First-principles data

At the PBE0@PBE level, Ca2ZnO2Cl2 (I4/mmm, No. 139) (at 10 GPa) shows a computed band gap of 4.76 eV.

When AlP (F-43m) is measured, the band gap is 2.45 eV (300 K). According to HSE06+SOC, zinc-blende aluminum monophosphide (F-43m, No. 216) has a computed band gap of 2.29 eV.

According to HSEsol, Ti4N4SO (Cm, No. 8) has a computed band gap of 2.68 eV.

According to AM05, Y3AlN4 (Cmmm) has a computed band gap of 0.31 eV.

At the HSE06 hybrid DFT level, AuBiTe2O8 (P2, No. 3) (at 12 GPa) (remark: doubtful: the step to a band edge, which was taken from another method's bands, may not hold here) shows a computed band gap of 0.47 eV.

At the DFT-LDA level, TiYSc2O6 (R32, No. 155) shows a computed band gap of 0.00 eV.

According to AM05, FeNiB2 (Amm2, No. 38) (uniaxial [010] strain of +2%) has a computed band gap of 0.00 eV.

At the DFT (PBEsol) level, ordered W0.6Mo0.4 (Fmmm, No. 69) (under biaxial strain of -1.2% in the (100) plane) shows a computed band gap of 0.00 eV.